Simulation summary

Pb3Ca3Sr2 (P6_3/mcm, no. 193)
functional: DFT (r2SCAN)
volume per atom: 36 Å³/atom

ZnAlBS4 (I-4)
functional: r2SCAN+rVV10
crystallographic density Dx: 2.97 g/cc
decomposition energy (negative if stable): 23 meV/atom
cohesive energy: 4.33 eV/atom

TlSrO2 (Cmmm), (201) surface
functional: DFT (r2SCAN)
ionization energy: 3.3 eV

BaAg2SnS4 (I222)
functional: hybrid DFT (HSE06)
total magnetic moment per atom: 0.0 μB per atom

MoTiC2 (P6_3/mmc, no. 194)
functional: DFT (r2SCAN)
formation energy from the elements: -0.6 eV/atom

SrSiP2 (C2/c)
functional: DFT (r2SCAN)
volume per atom: 23 Å³/atom

IrTaTi4 (P4/mmm, no. 123), (110) surface
functional: DFT (r2SCAN)
work function Φ: 4.3 eV

Mo2LaKO8 (C2/c, no. 15)
functional: hybrid DFT (HSE06)
volume per atom: 15 Å³/atom